* Zn$_{5}$Cd$_{2}$Se$_{7}$ (space group R3m): r2SCAN meta-GGA electron effective mass m* 0.12 m_0
* Mg$_{5}$S$_{2}$SeTe$_{2}$ (space group R3m): HSE06 hybrid DFT electron effective mass m* 0.24 m_0
* RbCN (space group Pmmn): r2SCAN meta-GGA electron effective mass m* 1.18 m_0
* Zn$_{2}$Cd$_{2}$SeS$_{3}$ (space group C2): DFT-LDA electron effective mass m* 0.11 m_0
* Zn$_{5}$S$_{3}$Te$_{2}$ (space group Imm2): BEEF-vdW electron effective mass m* 0.12 m_0
* SrBaNa$_{2}$As$_{2}$ (space group P$\bar{4}$m2): LDA (VWN) electron effective mass m* 0.17 m_0
* ScGe$_{2}$SbSeS$_{4}$ (space group Cm): DFT (PBEsol) (remark: doubtful) electron effective mass m* 0.24 m_0
* Mg2SeTe (space group P4/mmm): r2SCAN meta-GGA electron effective mass m* 0.26 m_0